Simulation summary

hexagonal Au2AlSn (P-6m2)
functional: PET-OMat-S (machine-learned potential)
remark: without LO-TO splitting
top zone-centre optical mode: 182 cm-1

monoclinic GeSi11 (Cm), +3.6% biaxial strain in the (001) plane
functional: DFT-PBE
lattice parameter a: 13.35 Å
cell parameter along the b axis: 4.029 Å
cell parameter along the c axis: 10.82 Å
ρ: 2.418 g/cc
mean distance to the closest neighbouring atom: 2.397 Å
minimum first-shell distance around Ge: 2.443 Å

ilmenite TiFeO3 (R-3), -1.2% biaxial strain in the (0001) plane
functional: DFT (LDA)
magnetic moment: 0.80 μB/atom

monoclinic ordered Sn0.25Ge0.5Si0.25O2 (P2/m), +0.5% biaxial strain in the (001) plane
functional: DFT-PBEsol
strain energy per atom: 0.447 meV atom⁻¹
average in-plane normal stress (+ tensile, − compressive): 1.726 GPa